{"formula": "tetragonal intermetallic MoNi₂Cu(110) surface", "sg": "P4/mmm", "case": "3.7 Å slab", "xc": "r2SCAN", "electronic DOS in a window of about ±0.2 eV centered on the Fermi energy [states/eV per atom]": 1.283}
{"formula": "L12 Pt3Sn", "sg": "Pm-3m", "case": "(311) surface, 3.6 Å film", "xc": "PBEsol", "electronic DOS in a window of about ±0.2 eV centered on the Fermi energy [states/eV per atom]": 0.858}
{"formula": "hexagonal lanthanum gallium antimonide La₆GaSb₂(101̄0) surface", "sg": "P6̄2m", "case": "14.7 Å slab", "xc": "r2SCAN", "electronic DOS in a window of about ±0.2 eV centered on the Fermi energy [states/eV per atom]": 1.347}
{"formula": "YGaGe", "sg": "P3m1", "case": "(11-20) surface, 10.3 Å film", "xc": "HSE06", "remark": "doubtful: the cell's symmetry or starting geometry may have kept it from a lower structure", "electronic DOS in a window of about ±0.2 eV centered on the Fermi energy [states/eV per atom]": 0.314}
{"formula": "intermetallic Pt₂Cu", "case": "film, in (0001) orientation,, approx. thickness 13 Å, Pd instead of the outermost Pt", "xc": "r2SCAN", "electronic DOS in a window of about ±0.2 eV centered on the Fermi energy [states/eV per atom]": 0.870}
{"formula": "tetragonal intermetallic AgCu₃(110) surface", "sg": "P4/mmm", "case": "11.4 Å slab", "xc": "HSE06", "remark": "doubtful", "electronic DOS in a window of about ±0.2 eV centered on the Fermi energy [states/eV per atom]": 0.259}
{"formula": "tetragonal intermetallic CaCu₉Cd₂(100) surface", "sg": "P4/mbm", "case": "4.1 Å slab", "xc": "HISS", "electronic DOS in a window of about ±0.2 eV centered on the Fermi energy [states/eV per atom]": 0.365}
{"formula": "orthorhombic vanadium boride V₃B₄(010) surface", "sg": "Immm", "case": "7.5 Å slab", "xc": "LDA", "electronic DOS in a window of about ±0.2 eV centered on the Fermi energy [states/eV per atom]": 0.714}
{"formula": "CoAuSn4", "case": "(10-10) film, about 8 Å thick ({211} on the underlying cubic axes)", "xc": "HSE12s", "electronic DOS in a window of about ±0.2 eV centered on the Fermi energy [states/eV per atom]": 0.459}
{"formula": "monoclinic Sc₆Se₂S₃(010) surface", "sg": "C2/m", "case": "16.4 Å slab", "xc": "r2SCAN", "electronic DOS in a window of about ±0.2 eV centered on the Fermi energy [states/eV per atom]": 0.554}
{"formula": "tetragonal intermetallic RhCo₄Al₅", "sg": "P4/mmm", "xc": "r²SCAN+rVV10", "electronic DOS in a window of about ±0.2 eV centered on the Fermi energy [states/eV per atom]": 0.423}
{"formula": "KRuPb2O6", "sg": "P21/c", "case": "(010) surface, 9.4 Å film", "xc": "PBEsol", "electronic DOS in a window of about ±0.2 eV centered on the Fermi energy [states/eV per atom]": 0.302, "max. atomic spin moment m_s [Bohr magnetons]": 0.849}
{"formula": "tetragonal intermetallic Y₂ScAu₂(101) surface", "sg": "P4/mbm", "case": "11.8 Å slab", "xc": "HSE06", "electronic DOS in a window of about ±0.2 eV centered on the Fermi energy [states/eV per atom]": 0.951}
{"formula": "trigonal intermetallic InAl₂(112̄0) surface", "sg": "P3̄m1", "case": "6.0 Å slab", "xc": "r2SCAN", "remark": "doubtful", "electronic DOS in a window of about ±0.2 eV centered on the Fermi energy [states/eV per atom]": 0.448}
{"formula": "monoclinic IrK₂Cl₂Br₄(001) surface", "sg": "C2/m", "case": "5.8 Å slab", "xc": "r2SCAN", "electronic DOS in a window of about ±0.2 eV centered on the Fermi energy [states/eV per atom]": 0.400, "spin polarisation in the vicinity of the Fermi level [%]": -91.79, "max. atomic spin moment m_s [Bohr magnetons]": 0.598}
{"formula": "monoclinic molybdenum diarsenide(010) surface", "sg": "C2/m", "case": "6.6 Å slab", "xc": "PBEsol", "electronic DOS in a window of about ±0.2 eV centered on the Fermi energy [states/eV per atom]": 0.677}
{"formula": "hexagonal V₃Ag₂S₆Te(101̄0) surface", "sg": "P6̄2m", "case": "4.7 Å slab", "xc": "SG4", "electronic DOS in a window of about ±0.2 eV centered on the Fermi energy [states/eV per atom]": 0.578}
{"formula": "rhombohedral intermetallic Pt₂AuSn₄(101̄1) surface", "sg": "R3̄m", "case": "11.3 Å slab", "xc": "r2SCAN", "electronic DOS in a window of about ±0.2 eV centered on the Fermi energy [states/eV per atom]": 0.303}
{"formula": "monoclinic intermetallic Ni₃Cu₇(100) surface", "sg": "C2/m", "case": "12.4 Å slab", "xc": "r²SCAN+rVV10", "electronic DOS in a window of about ±0.2 eV centered on the Fermi energy [states/eV per atom]": 0.635}
{"formula": "tetragonal copper arsenide Cu₄As(110) surface", "sg": "I4/m", "case": "12.3 Å slab", "xc": "BEEF-vdW", "electronic DOS in a window of about ±0.2 eV centered on the Fermi energy [states/eV per atom]": 0.259}
{"formula": "La4YSe5", "sg": "I4/m", "case": "(001) surface, 9.0 Å film", "xc": "HSE12s", "remark": "doubtful", "electronic DOS in a window of about ±0.2 eV centered on the Fermi energy [states/eV per atom]": 0.402}
{"formula": "monoclinic nickel tantalum selenide NiTa₂Se₆", "sg": "C2/m", "xc": "r²SCAN+D3(BJ)", "electronic DOS in a window of about ±0.2 eV centered on the Fermi energy [states/eV per atom]": 0.167}
{"formula": "tetragonal intermetallic Mo₂RuNi(100) surface", "sg": "I4/mmm", "case": "3.8 Å slab", "xc": "HSE06", "remark": "doubtful", "electronic DOS in a window of about ±0.2 eV centered on the Fermi energy [states/eV per atom]": 0.665}
{"formula": "tetragonal intermetallic Ir₂Pt(100) surface", "sg": "I4/mmm", "case": "9.6 Å slab", "xc": "MS-B86bl", "electronic DOS in a window of about ±0.2 eV centered on the Fermi energy [states/eV per atom]": 1.387}
{"formula": "cubic rhodium zinc germanide Rh₂ZnGe(110) surface", "sg": "Fm3̄m", "case": "10.6 Å slab", "xc": "HSE12s", "electronic DOS in a window of about ±0.2 eV centered on the Fermi energy [states/eV per atom]": 0.276}
{"formula": "tetragonal intermetallic Rh₃CoGa₄(110) surface", "sg": "P4/mmm", "case": "4.2 Å slab", "xc": "r2SCAN", "electronic DOS in a window of about ±0.2 eV centered on the Fermi energy [states/eV per atom]": 0.540, "spin polarisation in the vicinity of the Fermi level [%]": -4.01, "max. atomic spin moment m_s [Bohr magnetons]": 1.670}
{"formula": "rhombohedral magnesium scandium oxide MgSc₂O(112̄0) surface", "sg": "R3m", "case": "4.8 Å slab", "xc": "r²SCAN+D3(BJ)", "electronic DOS in a window of about ±0.2 eV centered on the Fermi energy [states/eV per atom]": 1.155}
{"formula": "monoclinic intermetallic Ag₂Cu₃Al₂(001) surface", "sg": "C2/m", "case": "13.8 Å slab", "xc": "r2SCAN", "electronic DOS in a window of about ±0.2 eV centered on the Fermi energy [states/eV per atom]": 0.253}
{"formula": "trigonal manganese hafnium antimonide MnHfSb₂(101̄0) surface", "sg": "P3̄m1", "case": "10.3 Å slab", "xc": "HSE06", "electronic DOS in a window of about ±0.2 eV centered on the Fermi energy [states/eV per atom]": 0.342, "spin polarisation in the vicinity of the Fermi level [%]": -3.01, "max. atomic spin moment m_s [Bohr magnetons]": 4.271}
{"formula": "tetragonal tungsten digermanide(101) surface", "sg": "I4/mmm", "case": "6.1 Å slab", "xc": "PBEsol", "electronic DOS in a window of about ±0.2 eV centered on the Fermi energy [states/eV per atom]": 0.648}
{"formula": "SrAg2SbAs", "sg": "P4/nmm", "case": "(100) surface, 11.5 Å film", "xc": "r2SCAN", "electronic DOS in a window of about ±0.2 eV centered on the Fermi energy [states/eV per atom]": 0.462}
{"formula": "hexagonal chromium nitride Cr₃N", "sg": "P6₃22", "xc": "mBEEF", "electronic DOS in a window of about ±0.2 eV centered on the Fermi energy [states/eV per atom]": 0.918}